H-terminated Ge(100)-(2×1) (one H per dimer atom), etch step (*Ge)2GeF2 + HF(g) + NH3(g) → (*Ge)GeF3 + *GeH + NH3(g) (HF breaking the Ge-Ge back bond, with NH3 as the proton's relay; once the site has reacted with 1 HF), lateral cell size: 1.28 nm² / transition-state theory on r2SCAN+rVV10 (remark: this method missed its lab check on barriers) / log10 of the rate constant of crossing the barrier in s⁻¹ (from the adsorbed state, 25 °C): -11.1 / log10 of the rate constant of crossing the barrier in s⁻¹ (from the adsorbed state, 250 °C): -1.1 / log10 of the rate constant of crossing the barrier in s⁻¹ (from the adsorbed state, 600 °C): 4.3
α-cristobalite SiO2(101) with 4.9 Q3 silanols (single Si-OH) per nm², reaction O-Ni(acac)* + H2O → O-Ni(OH)* + Hacac (co-reactant's ligand exchange; following O-H* + Ni(acac)2 → O-Ni(acac)* + Hacac; the grafted Ni is bonded to one O and one OH of the surface), 1.63 nm² simulation cell / transition-state theory on r2SCAN+rVV10 (remark: this method missed its lab check on barriers; the products lie above the transition state; the saddle may be that of another motion) / log10 of the rate constant of crossing the barrier in s⁻¹ (from the adsorbed state, 400 °C): -0.2